Calculated properties

According to PBEsol, Sc3RuIr2P3 in Amm2, no. 38 (under biaxial strain of +1% in the (010) plane) has a lattice constant a of 3.833 Å, a lattice parameter b of 10.92 Å, a cell length c of 6.418 Å, a ρ_calc of 8.817 g/cm3, a mean nearest-neighbor separation of 2.509 Å and a smallest first-neighbour distance of phosphorus of 2.433 Å.
At the PBE level, Ga4Al4N7As in Pm, no. 6 (uniaxial strain ε = -1.6% along [100]) shows a lattice constant a of 5.598 Å, a lattice parameter b of 3.266 Å, a cell length c of 11.00 Å, a ρ_calc of 4.696 g/cm3, a mean nearest-neighbor separation of 1.956 Å and a smallest first-neighbour distance of nitrogen of 1.863 Å.
At the PBE level, Pt4GeSi3 in Pm, no. 6 (uniaxial strain ε = -0.5% along [010]) shows a lattice constant a of 5.724 Å, a lattice parameter b of 3.630 Å, a cell length c of 6.060 Å, a ρ_calc of 12.36 g/cm3, a mean nearest-neighbor separation of 2.447 Å and a smallest first-neighbour distance of platinum of 2.421 Å.
At the PBEsol level, Co3Pd in Imm2, no. 44 (spin-paired calculation) shows a lattice constant a of 2.545 Å, a lattice parameter b of 8.162 Å, a cell length c of 4.337 Å, a ρ_calc of 10.44 g/cm3 and a mean nearest-neighbor separation of 2.461 Å.
According to PBE+U, Li2FeCrF7 in Imm2, no. 44 has a lattice constant a of 7.443 Å, a lattice parameter b of 10.80 Å and a cell length c of 6.979 Å.
According to PBE+D3(BJ), WMoS4 in P-6m2, no. 187 (under biaxial strain of +1.2% in the (0001) plane) has a lattice constant a of 3.189 Å, a cell length c of 12.05 Å, a ρ_calc of 6.384 g/cm3, a mean nearest-neighbor separation of 2.411 Å, a smallest first-neighbour distance of sulfur of 2.408 Å and a longest S–X distance (X = first-shell neighbor) of 2.415 Å.
According to PBEsol, Fe6GaSn in P-6m2, no. 187 (spin-paired calculation) has a lattice constant a of 5.147 Å, a cell length c of 4.044 Å, a ρ_calc of 9.369 g/cm3 and a mean nearest-neighbor separation of 2.443 Å.
According to rev-vdW-DF2, Ge3Cl8 in P21/c, no. 14 has a lattice constant a of 6.898 Å, a lattice parameter b of 6.279 Å, a cell length c of 13.23 Å, a ρ_calc of 3.115 g/cm3, a mean nearest-neighbor separation of 2.368 Å and a ∠(a, c) of the conventional cell of 111.2 deg.